Computed values

Crystal	System	Functional	Remark	Result
hydroxyl-covered (0001) face of alpha-Al₂O₃ bearing 15.3 bridged OH groups per square nanometre	surface O atom (bonded to H and 2 Al, and to In of the adsorbate; donating 2 H bonds to O; 0.1 Å above the adsorbate-free surface's top heavy atom) beside the adsorbed product of the step O-H* + InMe3 → O-InMe2* + CH4, surface coverage 0.73 nm⁻²	r2SCAN+rVV10	the product may have lower forms	d(O–H) 0.98 Å; shortest O-Al bond distance 1.86 Å; maximum O–Al bond length 2.05 Å; O(surface)-In(adsorbate) bond distance 2.28 Å; closest H···O contact among donated hydrogen bonds 2.08 Å
α-cristobalite SiO₂(101) surface with 4.9 single silanol groups per nm²	O atom (in C6H20HfN3O3Zr; bonded to H and Zr; accepting an H bond from O) of the adsorbed product of the step Zr-O-H* + Hf(NMe2)4 → Zr-O-Hf(NMe2)3* + HNMe2 (earlier: ZrCl4 binds at O-H and loses Cl as HCl, then H2O replaces the grafted group's Cl with OH, releasing HCl (three times)), surface coverage 0.61 nm⁻²	r2SCAN+rVV10	the product may have lower forms	d(O–H) 0.96 Å; d(O–Zr) 2.00 Å; accepted H-bond length (H···acceptor, O donor) 1.78 Å; Δz above the uppermost heavy atom of the adsorbate-free surface 1.7 Å
HfO₂(1̄11) (monoclinic, hydroxylated, 2.3 terminal OH nm⁻² + 2.3 bridging OH nm⁻²)	surface O atom (bonded to H and Hf, and to Hf of the adsorbate; 0.1 Å above the adsorbate-free surface's top heavy atom) beside the adsorbed product of the step O-HfBr3* + H2O → O-HfBr2(OH)* + HBr (earlier: HfBr4 binds at O-H and loses Br as HBr), surface coverage 0.76 nm⁻²	r2SCAN+rVV10	the product may have lower forms	d(O–H) 0.97 Å; d(O–Hf) 2.25 Å; O(surface)-Hf(adsorbate) bond distance 2.11 Å
bare amorphous InGaZnO4	surface O atom (bonded to H, Ga and In; 0.1 Å below the adsorbate-free surface's top heavy atom) beside reacted HF (split into F (on In and Zn) and H (on O)), coverage 0.86 per nm²	r2SCAN+rVV10	one small patch, and a learned potential made the glass; other products may be lower	d(O–H) 0.96 Å; d(O–Ga) 1.91 Å; d(O–In) 2.13 Å